Calculated properties

[LDA] L12 TiPt3 (Pm-3m): formation enthalpy = -0.90 eV atom⁻¹
[PBEsol] SnSe, sheet, +4.8% biaxial strain in its plane: electron affinity (EA) = 3.73 eV
[SevenNet-l3i5 (machine-learned potential)] ordered SnGe₀.₅Si₁.₅N₄ (No. 6): isotropic shear modulus μ (Hill approximation) = 63.81 GPa, aggregate Young's modulus Y (VRH) = 166.8 GPa
[r2SCAN] ordered InP₀.₃₇₅As₀.₆₂₅ (No. 38): electron effective mass = 0.03 mₑ
[rVV10] ordered CdS₀.₅Se₀.₅ (No. 129) (remark: without LO-TO splitting): highest Γ-point phonon frequency = 242 cm⁻¹
[rev-vdW-DF2] ordered PdGe₀.₅Si₀.₅ (No. 4): density of states N(E) averaged over approximately EF ± 0.2 eV = 0.304 states/eV per atom
[r2SCAN] GaKSe₂ (No. 122), +1.6% biaxial strain in the (001) plane: E_strain = 2.589 meV atom⁻¹, average in-plane stress (σxx + σyy)/2 (tensile > 0) = 0.927 GPa
[PBE] AlBiO₃ (No. 160): electron effective mass = 0.33 mₑ
[PET-OMat-S (machine-learned potential)] ReVNb₂ (No. 10) (remark: without LO-TO splitting): highest Γ-point phonon frequency = 280 cm⁻¹
[PBEsol] In₈Co₂AuAg (No. 89): formation enthalpy = -0.02 eV atom⁻¹
[PET-OMat-S (machine-learned potential)] AlB₃N₃P (No. 8) (remark: without LO-TO splitting): highest Γ-point phonon frequency = 1127 cm⁻¹
[PBE] SnZrPb₂O₆ (No. 25): electron effective mass = 0.47 mₑ
[PBE+U] Mn2V4O13 (Fmmm): net magnetization = 0.42 μB/atom
[PBEsol] BiFeO3 (R3c), +1.5% biaxial strain in the (0001) plane (remark: not the ground state): net magnetization = 0.66 μB/atom [experiment: BiFeO3 (perovskite): saturation moment per atom = 0.01 μB (in a saturating field, 5 K, weak ferromagnetism of canted antiferromagnet, epitaxial film, SQUID magnetometry)]
[MACE-MPA-0 (machine-learned potential)] ordered Hf₁.₅Ti₀.₅N (No. 38) (remark: without LO-TO splitting): highest Γ-point phonon frequency = 522 cm⁻¹
[PBEsol] Sn₂LaKO₆ (No. 38): calculated minimum direct band gap = 1.365 eV